Computed values

[ωB97M-V/SMD//B3LYP-D4 with no outer waters] [TeO(H3SiO4)2(OH)3]⁻ anion in water, octahedral, singlet, ligand bound by 2 O, protonated at O ×6; ligand, in any protonation state: silicate: lowest Te–O(L) Wiberg bond order = 0.50, largest Te–O(ligand) Wiberg bond index = 0.53, Wiberg bond index between tellurium and the oxo oxygen = 0.83, minimum Te–OH Wiberg bond order = 0.57, highest WBI among the Te–OH bonds = 0.60